Calculations on Ir$_{4}$CuAl$_{3}$ [Pmmm, no. 47] with SevenNet-0 (machine-learned potential) (remark: without LO-TO splitting) yield a highest zone-center phonon of 321 cm⁻¹.